Simulation summary

[rev-vdW-DF2] P2* -> 2 P* on Si-terminated NbSi2(10-12): phosphorus–phosphorus distance in the transition structure (bond being broken) = 2.85 Å, ν_imag of the transition state (magnitude, slab frozen) = 99 cm^-1, net Bader charge on the adsorbate in the activated complex = -1.69 e, zero-point energy correction to the forward activation energy = -0.02 eV
[rev-vdW-DF2] the reaction P2* → 2 P* on Al-terminated Al3Ta(110) (remark: the barrier may be too low, as DFT didn't follow the whole path): phosphorus–phosphorus distance in the transition structure (bond being broken) = 2.91 Å, ν_imag of the transition state (magnitude, slab frozen) = 119 cm^-1, net Bader charge on the adsorbate in the activated complex = -3.24 e, zero-point energy correction to the forward activation energy = -0.03 eV
[rev-vdW-DF2] P2* -> 2 P* on Si-terminated TaSi2(10-12): phosphorus–phosphorus distance in the transition structure (bond being broken) = 2.71 Å, ν_imag of the transition state (magnitude, slab frozen) = 74 cm^-1, net Bader charge on the adsorbate in the activated complex = -1.67 e, zero-point energy correction to the forward activation energy = -0.02 eV
[rev-vdW-DF2] reaction P2* → 2 P* on Al-terminated γ-TiAl(110): phosphorus–phosphorus distance in the transition structure (bond being broken) = 3.96 Å, ν_imag of the transition state (magnitude, slab frozen) = 99 cm^-1, net Bader charge on the adsorbate in the activated complex = -3.18 e, zero-point energy correction to the forward activation energy = -0.02 eV
[rev-vdW-DF2] the reaction P2* → 2 P* on Si-terminated IrSi(011) (axes b < a < c): phosphorus–phosphorus distance in the transition structure (bond being broken) = 3.38 Å, ν_imag of the transition state (magnitude, slab frozen) = 16 cm^-1, net Bader charge on the adsorbate in the activated complex = -0.42 e, zero-point energy correction to the forward activation energy = -0.02 eV